{"formula": "a-SiO2 with a surface OH coverage of 4.1 per nm²", "case": "RuO4 adsorbed on a full inhibitor layer of butanoic acid (bound by nPrCOOH + OH* → C4H7O2* + H2O; 3.4 per nm²), 1.45 nm² supercell", "xc": "r2SCAN+rVV10", "remark": "not checked against measurements; one patch of a glass that a learned potential made; the slab has a lower form", "molecular adsorption energy (negative if bound) [eV]": -0.57}
{"formula": "a-Al2O3 with a surface OH coverage of 7.2 per nm²", "case": "ethanethiol adsorbed, 1.11 nm² supercell", "xc": "rev-vdW-DF2//r2SCAN+rVV10", "remark": "not checked against measurements; one patch of a glass that a learned potential made; the slab has a lower form", "molecular adsorption energy (negative if bound) [eV]": -0.76}
{"formula": "NH2/NH-terminated amorphous Si3N4 (4.3 NH2/nm², 4.3 NH/nm²)", "case": "ethanethiol adsorbed, 1.16 nm² supercell", "xc": "ωB97M-V//r2SCAN+rVV10", "remark": "not checked against measurements; one patch of a glass that a learned potential made; the slab has a lower form", "molecular adsorption energy (negative if bound) [eV]": -0.64}
{"formula": "a-HfO2 with a surface OH coverage of 6.7 per nm²", "case": "(cyclopentadienyl)tris(dimethylamido)hafnium adsorbed on a full inhibitor layer of methanesulfonic acid (bound by MeSO3H + OH* → CH3SO3* + H2O; 4.2 per nm²), 1.19 nm² supercell", "xc": "ωB97M-V//r2SCAN+rVV10", "remark": "not checked against measurements; one patch of a glass that a learned potential made", "molecular adsorption energy (negative if bound) [eV]": -0.89}
{"formula": "pristine Ru(0001)", "case": "(benzene)(1,3-cyclohexadiene)ruthenium adsorbed on a full inhibitor layer of butanethiol (bound by BuSH → C4H9S* + ½ H2; 5.7 per nm²), less one molecule per cell,, 1.57 nm² supercell", "xc": "optB88-vdW//r2SCAN+rVV10", "remark": "not checked against measurements", "molecular adsorption energy (negative if bound) [eV]": -0.85}
{"formula": "pristine W(110)", "case": "methoxo(methyl)bis(methylcyclopentadienyl)hafnium adsorbed on a full inhibitor layer of butylphosphonic acid (bound by BuPO3H2 → PC4H10O3* + ½ H2; 5.4 per nm²), less one molecule per cell,, 1.48 nm² supercell", "xc": "r2SCAN+rVV10", "remark": "not checked against measurements; the reference layer relaxed to a lower form", "molecular adsorption energy (negative if bound) [eV]": -0.64}
{"formula": "pristine TiN(100)", "case": "WCl5 adsorbed on a full inhibitor layer of bis(dimethylamino)dimethylsilane (bound by SiMe2(NMe2)2 → SiC4H12N* + C2H6N*; 1.1 per nm²), less one molecule per cell,, 1.78 nm² supercell", "xc": "optB88-vdW//r2SCAN+rVV10", "remark": "not checked against measurements; its electronic state is in doubt", "molecular adsorption energy (negative if bound) [eV]": -5.62}
{"formula": "pristine Cu(111)", "case": "tetrakis(ethylmethylamido)hafnium adsorbed on a full inhibitor layer of acetylacetone (enol) (bound by Hacac → C5H7O2* + ½ H2; 2.7 per nm²), 1.48 nm² supercell", "xc": "r2SCAN+rVV10", "remark": "not checked against measurements; the inhibitors move aside, over an unknown barrier", "molecular adsorption energy (negative if bound) [eV]": -1.17}